Ni(CO)4 adsorbed on Ni/Si-terminated NiSi(111) precovered with 4.3 I per nm², 1.16 nm² cell by rev-vdW-DF2 (remark: this method missed its lab check on clean surfaces; an adsorbed state may be short-lived; it binds differently on the clean surface) -> adsorption energy penalty vs. the clean surface (positive = weaker binding) 0.79 eV